Computed values

rhombohedral Ca$_{2}$Rh$_{3}$Ni (R-3m), ε_[1-100] = +1%, uniaxial by WC => D(E) averaged from about 0.2 eV below to about 0.2 eV above E$_{F}$ 0.918 states/eV per atom
tetragonal TiTaAu (P4/nmm) by hybrid DFT (HSE06) => D(E) averaged from about 0.2 eV below to about 0.2 eV above E$_{F}$ 0.633 states/eV per atom
cubic CrAl (Pm-3m) by rSCAN (remark: not the ground state) => D(E) averaged from about 0.2 eV below to about 0.2 eV above E$_{F}$ 0.324 states/eV per atom, mean Fermi speed 4.502 10⁵ m/s, spin polarisation of the electronic states near the Fermi level -57.39 %, largest atomic spin magnetic moment 2.627 Bohr magnetons
cubic NiSiP (F-43m) by DFT (LDA) => D(E) averaged from about 0.2 eV below to about 0.2 eV above E$_{F}$ 0.572 states/eV per atom, mean Fermi speed 5.360 10⁵ m/s